hydroxylated α-cristobalite SiO2(101) (single silanols, 4.9 OH/nm²), band of the O-H stretch of OH bonded to Hf (the lower in wavenumber of 2 such; one mode per cell) at the reacting site before the step O-HfCl(OH)2* + H2O → O-Hf(OH)3* + HCl (earlier: HfCl4 binds at O-H and loses Cl as HCl, then H2O replaces the grafted group's Cl with OH, releasing HCl (twice)), 1.6 nm² surface cell by r2SCAN+rVV10 (remark: not checked against measurements) → absolute IR intensity A per cell (E-field perpendicular to the surface) 22 km/mol